Calculated properties

At the r²SCAN+rVV10 level, hexagonal W3MoTe6Se2 (space group P-6m2) (at 600 K) shows a median free path (heat carriers) of 65 nm, a median speed (heat carriers) of 2.3 km/s and a median lifetime (heat carriers) of 24 ps.